First-principles data

At the ωB97M-V//PBE0-D3(BJ) level, the gas-phase reaction ZnMe2(OMe2) → ZnMe2 + Me2O (remark: not checked against measurements) shows a bond dissociation enthalpy at 298 K of 24.9 kJ/mol, a Gibbs energy of reaction at 298 K and 1 bar of -16 kJ/mol, a Gibbs energy of reaction at 500 K and 1 bar of -45 kJ/mol and a Gibbs energy of reaction at 700 K and 1 bar of -73 kJ/mol.
At the PBE0-D3(BJ) level, the gas-phase reaction InH3(NH3) → InH3 + NH3 (remark: this method missed its lab check) shows a bond dissociation enthalpy at 298 K of 72.7 kJ/mol and a reaction entropy at 298 K and 1 bar of 119 J/(mol K).
At the CCSD(T)//PBE0-D3(BJ) level, the gas-phase reaction ZnMe(OMe) → ZnMe + OMe (remark: not checked against measurements) shows a bond dissociation enthalpy at 298 K of 378.1 kJ/mol.
At the ωB97M(2)//PBE0-D3(BJ) level, the gas-phase reaction Ru(C4H6)(CO)3 → Ru(C4H6)(CO)2 + CO (C4H6: butadiene) (remark: this method missed its lab check) shows a bond dissociation enthalpy at 298 K of 174.8 kJ/mol.
According to ωB97M(2)//PBE0-D3(BJ), the gas-phase reaction MoCl(OiPr)4 → Mo(OiPr)4 + Cl (remark: a ground state's spin is unsure) has a bond dissociation enthalpy at 298 K of 345.0 kJ/mol.
At the CCSD(T)//PBE0-D3(BJ) level, the gas-phase reaction Li(NEt2) → Li + NEt2 (remark: not checked against measurements) shows a bond dissociation enthalpy at 298 K of 254.6 kJ/mol.
According to CCSD(T)//PBE0-D3(BJ), the gas-phase reaction CoCp(CO)(PEt3) → CoCp(CO) + PEt3 (remark: a large T1 diagnostic) has a bond dissociation enthalpy at 298 K of 198.9 kJ/mol.
According to r²SCAN-D4//PBE0-D3(BJ), the gas-phase reaction SnMe2(NMe2)2 → SnMe2(NMe2) + NMe2 (remark: not checked against measurements) has a bond dissociation enthalpy at 298 K of 214.5 kJ/mol.
According to CCSD(T)//PBE0-D3(BJ), the gas-phase reaction TiF(OMe)3 → TiF(OMe)2 + OMe (remark: not checked against measurements) has a bond dissociation enthalpy at 298 K of 403.7 kJ/mol.
According to r²SCAN-D4//PBE0-D3(BJ), the gas-phase reaction AlBr3(PMe3) → AlBr3 + PMe3 (remark: this method missed its lab check) has a bond dissociation enthalpy at 298 K of 156.4 kJ/mol.
According to PBE0-D3(BJ), the gas-phase reaction GeMe3Cl → GeMe2Cl + Me has a bond dissociation enthalpy at 298 K of 326.6 kJ/mol and a reaction entropy at 298 K and 1 bar of 171 J/(mol K).
At the ωB97M-V//PBE0-D3(BJ) level, the gas-phase reaction BBr3(thf) → BBr3 + THF (thf: tetrahydrofuran) (remark: this method missed its lab check) shows a bond dissociation enthalpy at 298 K of 84.9 kJ/mol, a Gibbs energy of reaction at 298 K and 1 bar of 33 kJ/mol, a Gibbs energy of reaction at 500 K and 1 bar of -4 kJ/mol and a Gibbs energy of reaction at 700 K and 1 bar of -39 kJ/mol.
According to ωB97M-V//PBE0-D3(BJ), the gas-phase reaction Mg(OSiMe3)2 → Mg(OSiMe3) + OSiMe3 (remark: not checked against measurements) has a bond dissociation enthalpy at 298 K of 481.2 kJ/mol, a Gibbs energy of reaction at 298 K and 1 bar of 430 kJ/mol, a Gibbs energy of reaction at 500 K and 1 bar of 392 kJ/mol and a Gibbs energy of reaction at 700 K and 1 bar of 354 kJ/mol.
According to PBE0-D3(BJ), the gas-phase reaction BMe2(Me-amd) → BMe(Me-amd) + Me (Me-amd: N,N'-dimethylacetamidinato) (remark: not checked against measurements) has a bond dissociation enthalpy at 298 K of 326.1 kJ/mol and a reaction entropy at 298 K and 1 bar of 168 J/(mol K).
According to ωB97M-V//PBE0-D3(BJ), the gas-phase reaction SbCl2(NHMe) → SbCl2 + NHMe (remark: not checked against measurements) has a bond dissociation enthalpy at 298 K of 256.3 kJ/mol, a Gibbs energy of reaction at 298 K and 1 bar of 205 kJ/mol, a Gibbs energy of reaction at 500 K and 1 bar of 170 kJ/mol and a Gibbs energy of reaction at 700 K and 1 bar of 135 kJ/mol.
According to r²SCAN-D4//PBE0-D3(BJ), the gas-phase reaction Mo(NtBu)2(NMe2)2 → Mo(NtBu)2(NMe2) + NMe2 (remark: not checked against measurements) has a bond dissociation enthalpy at 298 K of 297.6 kJ/mol.